formula, case, method, remark, "E_seg,min (from a substitutional site in bulk NiSi, negative if bound) [eV]"
"NiSi (MnP-type), (011) twin boundary, Mg on Si site", one segregated atom for every 0.66 nm² of boundary, DFT (PBEsol), not checked against measurements, 0.10